| Formula | Symmetry | Method | Result |
|---|---|---|---|
| BaZnSb | P4/nmm, #129 | r²SCAN | density 5.81 g/cm³; energy above competing phases 208 meV/atom; cohesive energy 2.72 eV/atom; states at Fermi level 0.57 per eV per atom |
| Mn2F7 | C2, #5 | r²SCAN+U | formation energy -2.58 eV per atom |